Calculated properties

## amorphous SiO2 with 4.1 OH per nm², carrying the product of O-H* + MoOF4 → O-MoOF3* + HF, reaction MoOF3* + H2 → MoHOF2* + HF, 1.45 nm² cell, gas at 10 Pa
transition-state theory on HSE06-D3(BJ)//r²SCAN+rVV10 results
remark: not checked against measurements; one patch of a glass that a learned potential made; the slab has a lower form
Arrhenius activation energy of the reaction from the adsorbed state (250 °C): 1.78 eV
log10 of the rate constant of the reaction from the adsorbed state in s⁻¹ (250 °C): -7.5
log10 of the reverse rate constant in s⁻¹ (250 °C): 8.0
log10 of the reaction probability per collision (250 °C): -19.4